DFT results

Calculations on the dissociation of adsorbed Co(CO)3(NO) into adsorbed Co(CO)2(NO) and CO on the Co/Si-terminated CoSi(100) surface bearing 4.3 I atoms per nm² (1.17 nm² of surface per periodic cell) with r2SCAN+rVV10//rev-vdW-DF2 (remark: the same calculation in rev-vdW-DF2 missed its lab check on clean surfaces' barriers; the surface itself rearranges; an adsorbed state may be short-lived; the barrier may be far too high, as the top wasn't joined to the reactant; no saddle, as the path falls straight to the products; the slab's lower magnetic state isn't used) yield an activation energy along the proposed path, from the adsorbed reactant of 0.78 eV. Calculations on the reaction Si3H8* → SiH3SiH2* + SiH3* on Si-terminated MnP-type RhSi(011) (axes b < a < c) precovered with 4.4 CH2CHCH2 per nm² (1.58 nm² of surface per periodic cell) with RPBE//rev-vdW-DF2 (remark: no saddle, and the path may rise further; the reactant is unbound in this method, so this means little) yield an activation energy along the proposed path, from the adsorbed reactant of 2.76 eV. Calculations on the reaction NiCl2* → NiCl* + Cl* on Ni-terminated δ-Ni2Si(100) (b < a < c) with 22.9 Ni per nm² preadsorbed (1.05 nm² of surface per periodic cell) with optB88-vdW//rev-vdW-DF2 (remark: the same calculation in rev-vdW-DF2 missed its lab check on clean surfaces' barriers; a bond is so stretched that an adsorbate may be little more than its pieces; an adsorbed state may be short-lived; it may split as it lands; no saddle was found on the path) yield an activation energy along the proposed path, from the adsorbed reactant of 0.00 eV. Calculations on the reaction Al(C2H5)3* → Al(C2H5)2* + C2H5* on Al-terminated θ-CuAl2(001) precovered with 3.3 (Cp) per nm² (1.83 nm² of surface per periodic cell) with r2SCAN+rVV10//rev-vdW-DF2 (remark: the same calculation in rev-vdW-DF2 missed its lab check on clean surfaces' barriers; the surface itself rearranges; the layer rearranges into a higher form than its reference, and a lower one may exist; the search may have missed a lower arrangement of the layer; the barrier may be far too high, as the top wasn't joined to the reactant; getting through the layer probably has a higher barrier; no saddle, as the path falls straight to the products) yield an activation energy along the proposed path, from the adsorbed reactant of 1.63 eV and a highest energy on the proposed pathway, relative to the vapour-phase reactant of 0.53 eV. Calculations on the Si3H8* → SiH3SiH2SiH2* + H* reaction on dmap-precovered (1.9 dmap/nm²) NiSi(111) with Ni/Si termination (1.54 nm² cell, dmap: 1-dimethylamino-2-propoxide) with r2SCAN+rVV10//rev-vdW-DF2 (remark: the same calculation in rev-vdW-DF2 missed its lab check on clean surfaces' barriers; an adsorbed state may be short-lived; it may split as it lands; the layer has a lower arrangement that the search missed; getting through the layer probably has a higher barrier; no saddle, as the path falls straight to the products; the top lies below the separated reactants or products) yield an activation energy along the proposed path, from the adsorbed reactant of -0.18 eV. Calculations on the reaction Al(EtCp)I* → AlI* + (EtCp)* on Al-terminated Ni2Al3(10-11) with RPBE//rev-vdW-DF2 (remark: no saddle, as the path falls straight to the products) yield an activation energy along the proposed path, from the adsorbed reactant of 0.08 eV. With rev-vdW-DF2, we obtain for Al(CH3)3* dissociation into Al(CH3)2* and CH3* on F-precovered Ru(0001) (11.8 F/nm²) (1.02 nm² of surface per periodic cell) (remark: this method missed its lab check on clean surfaces' barriers; it may split as it lands; no saddle, as the path falls straight to the products; the top lies below the separated reactants or products) an activation energy along the proposed path, from the adsorbed reactant of -0.10 eV. Calculations on CH3C(a) → CH3(a) + C(a), Ti5Si3(0001), Si/Ti termination with rev-vdW-DF2 (remark: this method missed its lab check; the program warned about an electronic state; the barrier may be far too high, as the top wasn't joined to the reactant; no saddle, as the path falls straight to the products) yield an activation energy along the proposed path, from the adsorbed reactant of 0.88 eV. With RPBE//rev-vdW-DF2, we obtain for the decomposition of surface-bound N2O to surface-bound NO and N on Mo(110) with 10.7 coadsorbed O atoms per nm² (1.12 nm² of surface per periodic cell) (remark: the layer rearranges into a higher form than its reference, and a lower one may exist; an adsorbed state may be short-lived; it may split as it lands; the layer has a lower arrangement that the search missed; the barrier may be far too high, as the path may not begin at the reactant's lowest pose; the barrier may be far too high, as the top wasn't joined to the reactant; no saddle, as the path falls straight to the products) an activation energy along the proposed path, from the adsorbed reactant of 0.52 eV. With r2SCAN+rVV10//rev-vdW-DF2, we obtain for the decomposition of adsorbed WF6 to adsorbed WF5 and adsorbed F on silicon-terminated tetragonal WSi2(112) with 14.5 preadsorbed fluorine atoms per square nanometer (1.24 nm² of surface per periodic cell) (remark: the same calculation in rev-vdW-DF2 missed its lab check on clean surfaces' barriers; the surface itself rearranges; the layer rearranges into a lower form than its reference; the barrier may be too high, as the path starts above the reactants' lowest state; counts from the reactant's rearranged layer; the top may be too high, as its layer is in a higher form than the reactant's; may include a further rebuilding of the surface; no saddle, and the path may rise further) an activation energy along the proposed path, from the adsorbed reactant of 1.31 eV. With optB88-vdW//rev-vdW-DF2, we obtain for the reaction Al(N(CH3)2)2(acac)* → Al(N(CH3)2)2* + acac* on Al/Cu-terminated η2-CuAl(001) (axes b < c < a) (acac: acetylacetonate) (remark: the same calculation in rev-vdW-DF2 missed its lab check; no saddle, and the path may rise further) an activation energy along the proposed path, from the adsorbed reactant of 1.43 eV and a highest energy on the proposed pathway, relative to the vapour-phase reactant of -2.00 eV. With rev-vdW-DF2, we obtain for the reaction AlH(EtCp)* → AlH* + (EtCp)* on Al-terminated NiAl(100) (remark: this method missed its lab check; an adsorbate's ring lies on the surface, and has nearly left its metal; the barrier may be far too high, as the path may not begin at the reactant's lowest pose; no saddle, as the path falls straight to the products) an activation energy along the proposed path, from the adsorbed reactant of 0.59 eV.